{"compound": "Li2ZnH4", "space_group": "Fd-3m", "method": "DFT (r2SCAN)", "hydrogenic donor ionization energy E_D [meV]": 46.92, "donor Bohr radius [Å]": 15.1, "effective static dielectric constant seen by a point charge": 10.2}
{"compound": "sodium barium orthovanadate", "space_group": "P3m1", "method": "DFT (r2SCAN)", "crystal density [g cm⁻³]": 4.26, "decomposition energy (negative if stable) [meV per atom]": 20, "E_coh per atom [eV per atom]": 5.55}